Calculated properties

α-quartz SiO2(0001) with 9.7 geminal silanols per nm², then modified (added HCl: 0.7 per nm²), recoil ejection of HCl from the surface, kick along the outward normal to the group HCl as a whole, which has no covalent bonds to the surface and whose Cl is outermost, 1.44 nm² cell at 0 K by r²SCAN molecular dynamics (remark: not checked against measurements) → est. post-escape outward K.E. of HCl (recoil energy 0.4004 eV) 0.01 eV, est. post-escape outward K.E. of HCl (recoil energy 0.4283 eV) 0.03 eV, est. post-escape outward K.E. of HCl (recoil energy 0.6426 eV) 0.21 eV, est. post-escape outward K.E. of HCl (recoil energy 1.071 eV) 0.61 eV